First-principles data

With GGA-PBEsol, we obtain for InFeSc₂ (P4/mmm) (remark: doubtful) a lattice constant c of 7.269 Å.